Ta2Pt3S8 in Pbam / r²SCAN with spin–orbit coupling / valence spin splitting 0.00 meV / valence spin splitting coefficient α 0.00 eV Å / conduction spin splitting 0.00 meV / conduction spin splitting coefficient α 0.00 eV Å
trigonal SrCaMgF₆ in P-31c / r²SCAN with spin–orbit coupling / valence spin splitting 0.00 meV / valence spin splitting coefficient α 0.00 eV Å / conduction spin splitting 0.00 meV / conduction spin splitting coefficient α 0.00 eV Å
PbTe in P63/mmc / r²SCAN with spin–orbit coupling / valence spin splitting 0.00 meV / valence spin splitting coefficient α 0.00 eV Å / conduction spin splitting 0.00 meV / conduction spin splitting coefficient α 0.00 eV Å
Cs2SnGeI6 in Fm-3m / r²SCAN with spin–orbit coupling / valence spin splitting 0.00 meV / valence spin splitting coefficient α 0.00 eV Å / conduction split off energy 0.34 eV / conduction spin splitting 0.00 meV / conduction spin splitting coefficient α 0.00 eV Å
trigonal Sr₂(CN₂)F₂ in P-3m1 / r²SCAN with spin–orbit coupling / valence spin splitting 0.00 meV / valence spin splitting coefficient α 0.00 eV Å / conduction spin splitting 0.00 meV / conduction spin splitting coefficient α 0.00 eV Å
rhombohedral NaSr₃SbO₆ in R-3c / r²SCAN with spin–orbit coupling / valence spin splitting 0.00 meV / valence spin splitting coefficient α 0.00 eV Å / conduction spin splitting 0.00 meV / conduction spin splitting coefficient α 0.00 eV Å
monoclinic CsScV₂O₇ in C2 / r²SCAN with spin–orbit coupling / valence spin splitting 0.00 meV / conduction spin splitting 0.00 meV
LiAsF6·3H2O in P63mc / r²SCAN with spin–orbit coupling / valence spin splitting 0.00 meV / conduction spin splitting 0.00 meV